Simulation summary

When 1/6[11-2](111) slip in Ir in Fm-3m (under 2% compressive biaxial strain in the plane) is calculated with LDA on r2SCAN geometries (remark: not checked against measurements), the unstable stacking fault energy γ_usf with relaxation only normal to the slip plane is 733 mJ/m² and the γ-surface energy at the full slip vector, atoms relaxed only perpendicular to the slip plane is 414 mJ/m².
When the reaction Ni(tmeda)Cl2* + SiCl3* → Ni(tmeda)Cl* + SiCl4* on Ni-terminated δ-Ni2Si(100) (axes b < a < c) (tmeda: tetramethylethylenediamine) is calculated with optB88-vdW//rev-vdW-DF2 (remark: this method puts whole depositions too far uphill), the reaction energy E_rxn, non-interacting separate adsorbates is -0.08 eV.
When Rh(CH2CHCHCH)/Rh(111) is calculated with rev-vdW-DF2 (remark: this method missed its lab check), the formation energy relative to Rh(s), CH4(g) and H2(g) is 4.18 eV.
When the ligand redistribution WF6(g) + AlCl3(g) → WClF5(g) + AlCl2F(g) is calculated with ωB97X-D3(BJ), the W–F interatomic distance for the bond that reacts in the first reactant is 1.84 angstrom, the MBO(W–F) for the reacting bond in the first reactant is 1.09, the q(W) (Hirshfeld, reactant 1) is 0.99 e, the bond distance d(Al–Cl) (reactant 2, reacting bond) is 2.07 angstrom, the Mayer bond order (MBO) of the reactive Al–Cl bond in the second reactant is 1.27 and the q_Hirshfeld(Al) in reactant 2 is 0.54 e.
We ran HSE06 on r2SCAN+rVV10 geometries on a 3-layer stack of InSe in AbbA CaaC AccA stacking (sites lettered from the bottom, anions in capitals) (remark: not checked against measurements) and found that its V_2 − V_1 (mean electrostatic potential at each layer's atoms, layers numbered from the bottom) is 11.9 mV and its V_3 − V_2 (mean electrostatic potential at each layer's atoms, layers numbered from the bottom) is -13.3 mV.
When the etch step (*O)3Si(OH) + HF(g) + H2O(g) → (*O)2SiF(OH) + *OH + H2O(g) (HF breaking the Si-O back bond, with H2O as the proton's relay) on amorphous SiO2 with an OH coverage of 4.1 nm⁻² (at a site where one Si atom starts bonded to O at 1.59, O at 1.61, O at 1.64, O at 1.65 Å, 1.45 nm² cell) is calculated with rev-vdW-DF2//r2SCAN+rVV10 (remark: r2SCAN+rVV10 missed its lab check on barriers; one patch of a glass that a learned potential made; one site of one small amorphous model; the surface is metastable, as it has a lower form), the activation energy from the adsorbed state is 1.04 eV, the ETS − E_separated reactants is -0.33 eV and the reverse activation energy from the adsorbed products is 1.45 eV.
We ran PBEsol ΔSCF on r2SCAN+rVV10 geometries on a surface W atom (bonded to 10 W, and to O of the adsorbate; 0.1 Å above the adsorbate-free surface's top heavy atom; one of 2 alike) beside intact adsorbed Mo(CO)6 on bare W(110) (coverage 0.88 per nm²) (remark: its lab check passed, but had no case like this; at best metastable, as a reacted form is lower) and found that its W 4f7/2 core-level binding energy relative to EF (calibrated against one experimental peak) is 31.37 eV and its ΔBE(W 4f7/2) vs. the substrate peak is -0.02 eV.
When the gas-phase dissociative electron attachment e⁻ + Cp → C5H4 (SMILES [C]1C=CC=C1) + H⁻ (parent molecule: cyclopentadienyl radical) is calculated with ωB97M-V//ωB97X-D3(BJ) (remark: not checked against measurements), the thermodynamic threshold energy at 0 K is 4.08 eV.
We ran r2SCAN meta-GGA on glide by [001] on the (110) slip plane of GeO2 in P42/mnm (between atomic planes 0.70 Å apart) and found that its magnitude of the slip vector is 2.870 angstrom.
We ran PBE0-D3(BJ)//ωB97X-D3(BJ) on the gas-phase dissociative electron attachment e⁻ + InMe(hfac) → In(hfac)⁻ + CH3 (hfac: hexafluoroacetylacetonato) (remark: not checked against measurements) and found that its thermodynamic threshold energy at 0 K is -0.94 eV.
When the decomposition of surface-bound NHN to surface-bound N2 and hydrogen adatom on Ru(0001) is calculated with RPBE//rev-vdW-DF2 (remark: not checked against measurements), the reaction energy E_rxn, non-interacting separate adsorbates is -1.08 eV.
We ran r2SCAN meta-GGA on an isolated [110] wire in vacuum, 1.21 nm in diameter, of IrAl in Pm-3m (36 atoms per repeat, as Al18Ir18, 300 K, current along the wire) (remark: not checked against measurements; magnetic here, unlike the bulk, perhaps spuriously; functionals differ widely on its moments) and found that its ballistic conductance at E − EF = -0.2 eV is 8.24 G₀, its ballistic conductance at E − EF = -0.1 eV is 8.95 G₀, its ballistic conductance at E − EF = +0.1 eV is 7.73 G₀ and its ballistic conductance at E − EF = +0.2 eV is 8.17 G₀.
We ran HISS on interstitial H near SiO2 on Si-strained Si0.75Ge0.25(110) (5.2 Å into the amorphous SiO2 from interface 2, bonded to 1 O at charge +1, bonded to 1 Si at charge -1) (remark: one site in one model; a metastable level in HSE06; the same calculation in HSE06 missed its lab check) and found that its defect transition level (0/-1) above EV of Si0.75Ge0.25 is 0.70 eV.
We ran rev-vdW-DF2 on CH2N on the Si-terminated C49-TiSi2(021) surface (a < c < b) (remark: this method missed its lab check) and found that its E_form (ref. CH4(g), NH3(g), H2(g)) is 0.62 eV.
We ran HSE06 on r2SCAN geometries on an O atom (bonded to 1 In and 2 Zn; to 1 In and 3 Zn without the defect; 3.51 Å from the defect) at interstitial H (charge +1; as a hydroxyl; nearest metals Zn at 2.5 Å, In at 2.6 Å, Ga at 2.7 Å, In at 2.8 Å and Zn at 2.9 Å) in amorphous In-Ga-Zn-O (In:Ga:Zn = 1:1:4) (remark: such values missed their lab check; a learned potential made the glass) and found that its C_Q(¹⁷O) is 3.56 MHz.
When CH2OH* → CH2* + OH* on Si-terminated CoSi2(111) is calculated with rev-vdW-DF2 (remark: not checked against measurements), the reaction energy E_rxn, non-interacting separate adsorbates is -1.05 eV.